Computed values

N in place of one Cu atom 1.8 Å below the Cu(100) surface (N relaxes off the site) was studied in RPBE on rescaled rev-vdW-DF2 geometries (remark: the same calculation in rev-vdW-DF2 missed its lab check on pure metals), where its reaction energy of N-for-Cu substitution by NH3 gas, with 3/2 H2(g) and solid Cu as by-products equals 2.41 eV and its E_segr from a like site at 5.4 Å depth to this site (negative if exothermic) equals -1.35 eV. The reaction SiH2Cl2(g) → SiH2Cl* + Cl* (dissociative adsorption; the two halves go to the two atoms of one dimer) at whichever two nearby dimer atoms give the lowest path (bare Si and bare Si) on 2×1 reconstruction of the clean Si(001) surface (in-plane supercell area 2.36 nm²) was studied in transition-state theory on rev-vdW-DF2//r²SCAN+rVV10 (remark: r2SCAN+rVV10 missed its lab check on barriers), where its log k (base 10, s⁻¹) referenced to the adsorbed state, T = 800 °C equals 11.5 and its log k (base 10, s⁻¹) referenced to the adsorbed state, T = 1000 °C equals 11.6. A vacancy on the nickel sublattice (VNi) in orthorhombic NiAl3 (Pnma) was studied in r²SCAN + dilute-defect thermodynamics (remark: this method missed its lab check on diffusion in compounds), where its apparent defect formation energy at 300 °C, stoichiometric composition equals 1.12 eV, its apparent defect formation energy at 300 °C, 0.2 at.% excess Al equals 0.00 eV and its apparent defect formation energy at 300 °C, 0.2 at.% excess Ni equals 1.96 eV. Within DFT (r2SCAN), tetragonal (P42/nmc) HfO2 with Sc on 12.5% of the cation sites and compensating vacancies on 3.12% of the O sites (clamped to the polar phase's (111) plane at +2% biaxial strain, in its own lowest orientation, one quasi-random Hf28Sc4O62 cell) (remark: the same calculation in r2SCAN+rVV10 missed its lab check; the tetragonal cell is distorted, and is tetragonal only on average) is found to have an average clamped static dielectric constant of 26.4, a static εzz at fixed strain, z along the film normal and the fourfold axis at about 55° to z of 23.0, a smallest principal component of the clamped static dielectric tensor of 19.5, an intermediate principal component of the static permittivity tensor (clamped) of 28.5 and a largest principal static εr at constant strain of 31.1. the dissociation of adsorbed HCO into adsorbed CH and O on Mo/Si-terminated tetragonal MoSi2(110) was studied in RPBE//rev-vdW-DF2 (remark: not checked against measurements), where its reaction energy relative to isolated adsorbed species, without coadsorbate interactions equals -1.32 eV. Within HSE06 on r²SCAN geometries, an O atom (bonded to 1 In, 1 Ga and 1 Zn; 3.34 Å from the defect) at interstitial H (charge -1; as a hydroxyl; nearest metals Ga at 2.3 Å, In at 2.4 Å, Zn at 2.7 Å, In at 2.7 Å and Zn at 2.8 Å) in amorphous phase of In-Ga-Zn-O with 2:1:2 cation stoichiometry (remark: such values missed their lab check; a learned potential made the glass; it may ionize in a larger cell; metals trap two of the electrons, and in HSE06 such forms are almost never as stable as charge +1) is found to have a ¹⁷O C_Q of -5.85 MHz. Within DFT (r2SCAN), bcc Mo(110) slab with one Cl adsorbate atom per surface supercell (in-plane cell area 112 Å²) (remark: not checked against measurements) is found to have a fraction of reflected electrons with conserved in-plane wavevector of 0.82 and an interband reflection probability of electrons of 0.17. A Zn atom (bonded to 3 O and 1 H; to 4 O without the defect; 1.75 Å from the defect) at an O vacancy holding one H (charge +1; as H on metal; the missing O was bonded to 2 Ga and 1 Zn; nearest metals Ga at 1.8 Å, Zn at 1.8 Å, Ga at 2.9 Å, Zn at 3.8 Å and Ga at 3.9 Å) in amorphous InGaZnO4 was studied in DFT (r2SCAN) (remark: not checked against measurements; a learned potential made the glass; without the cell's charged background, about 0.2 eV higher per unit of positive charge; with the core hole its sign may differ), where its initial-state Zn 1s core-level shift (CLS) from the mean Zn binding energy in the defect-free film equals 0.93 eV and its initial-state contribution to the Zn 1s binding energy shift, referenced to the same atom with no defect present equals 0.58 eV. The reaction Si-Si + H2O → Si-OH + H-Si of one molecule with one Si-Si bond in amorphous SiOₓ with x = 1.75 (modelled as Si40O70) (at one 2.29 Å bond picked for a low transition state and as typical, with the attacked Si bonded to 3 O and 1 Si, and the leaving Si to 3 O and 1 Si at angles of 100°, 109° and 120° to the bond) was studied in PBE0-D3(BJ) on r²SCAN+rVV10 geometries (remark: not checked against measurements; the glass is a bond-switching model), where its energy of the molecular precursor state relative to the gas-phase molecule plus the empty glass equals 0.30 eV. Within ωB97M-V//ωB97X-D3(BJ), the post-reaction complex of the ligand exchange RhF6 + AlH3 → RhHF5 + AlH2F in the gas phase (on the quartet potential energy surface) (remark: not checked against measurements) is found to have a H_rel (298 K, separated reactants as zero) of -664.9 kJ/mol. Within HSE06 + transition-state theory with a kT/h prefactor, an O₂Si≡Si• centre near the SiO2/Si(111) interface (1.4 Å into the amorphous SiO2 from interface 1, total charge +1, reaction: Si-H + H on an anion → bare Si + H2) (remark: one path at one site in one model; the reactants have a lower arrangement; this method missed its lab check) is found to have a common logarithm of the forward rate coefficient in s⁻¹, with zero-point correction, at 125 °C of 5.7 and a common logarithm of the forward rate coefficient in s⁻¹, with zero-point correction, at 400 °C of 8.8. a free-standing (100) film of 12 cation layers cut from polar orthorhombic (Pca21) ZrO2 (polar axis c, bare) was studied in r²SCAN on r²SCAN+rVV10 geometries (remark: not checked against measurements), where its surface formation energy (mean of both faces) equals 1.51 J/m², its ΔE_tot w.r.t. the bulk P21/c phase equals 252.5 meV per cation, its bulk energy difference ΔE, parent phase minus monoclinic (P21/c) phase equals 50.0 meV per cation and its vacuum-level difference ΔE_vac between the two sides (absolute value) equals 0.00 eV.